At the DFT-PBEsol level, MgHg₄O₅ [I4̄] (remark: doubtful: the cell is unstable against strain in DFT) shows a second-order elastic constant C11 of 102.0 GPa, a second-order elastic constant C12 of 94.64 GPa, a second-order elastic constant C13 of 96.82 GPa, a second-order elastic constant C33 of 108.3 GPa and a second-order elastic constant C44 of -12.29 GPa.

At the r²SCAN-L level, AuRhO₂ [P6₃/mmc] shows a formation energy from the elements of -0.70 eV/atom.

At the DFT-r2SCAN level, NaAsF₆ [R3̄] shows a m_e* of 0.97 m_e.

According to PET-OMAD-S (machine-learned potential), Ga₃Bi₃Te₄Se₂ [P1̄] has an atomic volume of 27.8 A^3/atom.